DFT results

formula  functional  remark  thermochemical threshold at 0 K [eV]
gas-phase dissociative ionization e⁻ + Ge(NMe2) → Ge + NMe2⁺ (rearranged) + 2 e⁻  B2GP-PLYP-D3(BJ)//ωB97X-D3(BJ)  not checked against measurements; an atom's spin-orbit lowering may be too small  9.00